DFT results

compound & space group & theory & result \\
\hline
Li5Fe3Sn2O10 & P-1 & r2SCAN+U shifted to the HSE06 gap & refractive index n (λ → ∞) 2.04; ε$_{inf}$ 4.16; index of refraction at 589 nm 1.86; Δn(λ → ∞) 0.144; double refraction for 589 nm light 0.528; optical absorption edge at 1 μm⁻¹ (direct transitions only) 1.71 eV \\
enargite-type copper(I) tetrathiophosphate & - & DFT (r2SCAN) & electron effective mass m$_e$* along the a direction 0.43 m0; electron effective mass along [001] 1.0 m0; electron effective mass along b 3.8 m0 \\
Al$_4$NiY & Cmcm & DFT (r2SCAN) & R at λ = 450 nm 58 %; R at λ = 550 nm 57 %; R at λ = 633 nm 56 %; R at λ = 650 nm 57 % \\
KAgPuBr6 & P-31c & r2SCAN+U & net magnetization 0.14 T \\
Ag$_2$BaS$_2$Se$_2$Si & C2 & r2SCAN+rVV10 & effective hole mass parallel to b 0.34 m0; m$_h$* (15° from c*) 0.37 m0; m$_h$ at 15° to [100] 0.70 m0 \\
Al$_2$Au$_5$ & C2/c & DFT (r2SCAN) & occupation n_5d per Au atom 9.7; E$_F$-referenced center of mass of the occupied Au 5d partial DOS -5.03 eV; occupation n_3p per Al atom 2.5; E$_F$-referenced center of mass of the occupied Al 3p partial DOS -4.36 eV \\
IrPdRh$_6$ & P4/mmm & DFT (r2SCAN) & average net Bader charge per Rh atom 0.04 e; average net Bader charge per Ir atom -0.11 e; average net Bader charge per Pd atom -0.10 e \\
Ga (elemental gallium) & C2/m & DFT (r2SCAN) & occupation n_4s per Ga atom 1.1; E$_F$-referenced center of mass of the occupied Ga 4s partial DOS -5.67 eV; occupation n_4p per Ga atom 1.8; E$_F$-referenced center of mass of the occupied Ga 4p partial DOS -4.15 eV \\